Calculated properties

With PBEsol, we obtain for ordered Cs0.5Na0.5Au [P4/mmm] a volume of 26.9 Å³ per atom. Calculations on IrCo3 [P63/mmc] with PBE yield a volume of 11.8 Å³ per atom.